Compound, Space group, System, Method, Remark, Result
ZrSn₃SSe₇, "P1, #1", "point defect N_{Se} (site 1 of 7), 1 in 14", rVV10, -, lattice constant a 3.907 Å; lattice constant b 6.804 Å; lattice constant c 12.19 Å; mean distance from the doped site to its 3 nearest neighbours 2.362 Å; change in volume per atom -2.489 %
langasite-type Ca₃Al₃Si₂NbO₁₄, -, "point defect Hg_{Al}, 1 in 6", DFT (PBEsol), -, substitution energy 9.0 eV
Ba3Lu2O6, I4/mmm, "(101) surface, 4.2 Å film", r2SCAN meta-GGA, -, surface energy 0.7 J/m2
TiFe₂Rh, "F4̄3m, #216", "(110)-oriented surface, 6.2 Å film", r2SCAN meta-GGA, doubtful: it includes the strain energy of another functional's geometry, surface energy 2.3 J/m2
BaZnGa, "Pnma, #62", "(010)-oriented surface, 7.3 Å film", DFT-LDA, -, density of states within about 0.2 eV of the Fermi level 0.813 states/eV per atom
BaCuTeO₆, "P312, #149", "(112̄0)-oriented surface, 10.3 Å film", PBEsol+DMFT, -, largest lasting moment of a d shell in the paramagnet 0.037 μB; largest instantaneous moment of a d shell 0.896 μB
La₃GeN, "C2/m, #12", -, HSEsol, -, density of states within about 0.4 eV of the Fermi level 0.607 states/eV per atom
TaSiGe, "P3₁12, #151", -, r2SCAN meta-GGA, -, bulk modulus 179 GPa
NbCoP, "Pnma, #62", "(010)-oriented surface, 3.6 Å film", r2SCAN meta-GGA, -, mean distance to the nearest neighbour 2.322 Å; distance between the film's outermost nuclei 2.301 Å; shortest distance between two atoms 2.280 Å
TaNb₂Mo₅C₈, "Pm, #6", -, PET-OMAD-S (machine-learned potential), -, volume 11 Å³/atom
rock-salt TiO, -, -, DFT (PBEsol), -, density of states within about 0.4 eV of the Fermi level 0.646 states/eV per atom
In₃Ga₃P₂Sb₄, "Cm, #8", "point defect Si_{In} (site 3 of 3), 1 in 9", HSE06 hybrid DFT, -, substitution energy 0.7 eV
Nb6Mo5Al, Immm, "(001) surface, 20.3 Å film", optB88-vdW, -, work function 5.1 eV
CaIrGa3, I4mm, "(100) surface, 6.3 Å film", optB88-vdW, doubtful: it includes the strain energy of another functional's geometry, surface energy 1.1 J/m2
CsI₂Br, "Pnma, #62", -, evGW@r2SCAN, -, calculated widest gap near the Fermi level 4.657 eV; calculated gap between filled and empty levels 4.657 eV
MgAuIn, "F4̄3m, #216", "(110)-oriented surface, 6.8 Å film", r2SCAN meta-GGA, -, mean distance to the nearest neighbour 2.748 Å; distance between the film's outermost nuclei 4.792 Å; shortest distance between two atoms 2.696 Å
Zr₅VRu₄, "P4/mmm, #123", "(110)-oriented surface, 9.1 Å film", N12, doubtful, net magnetic moment 0.0 μB/atom
K₃Na₃Nb₈P₅O₃₅, "R32, #155", "point defect F_{O} (site 6 of 7), 1 in 35", TM, -, density of states within about 0.4 eV of the Fermi level 0.168 states/eV per atom
Hf₅TaC₄N₂, "P3̄m1, #164", "neutral point defect Va_{N}, 36-atom cell", r2SCAN meta-GGA, -, density of states within about 0.4 eV of the Fermi level 0.176 states/eV per atom
ordered InSbSe₀.₇₅S₀.₂₅, "Cm, #8", -, HSE06+D3, -, mean distance from Se to its 3 nearest neighbours 2.641 Å; mean distance from S to its 3 nearest neighbours 2.531 Å
keatite (SiO₂), "P4₃2₁2, #96", "neutral point defect Va_{Si} (site 2 of 2), 36-atom cell", r2SCAN meta-GGA, -, net spin moment of the cell 4 μB; largest spin moment on one atom 0.764 μB
tetragonal Pt₃Al, "P4/mbm, #127", "point defect Sn_{Pt} (site 3 of 3), 1 in 24", LAK, -, density of states within about 0.4 eV of the Fermi level 0.395 states/eV per atom
CuInGa3, P21/m, "(010) surface, 7.8 Å film", r2SCAN meta-GGA, -, surface energy 0.7 J/m2
ScRh₆P₄, "P6̄, #174", "point defect Ag_{Rh} (11-fold site), 1 in 18", r2SCAN+SOC, doubtful: it includes the strain energy of another functional's geometry, substitution energy 1.9 eV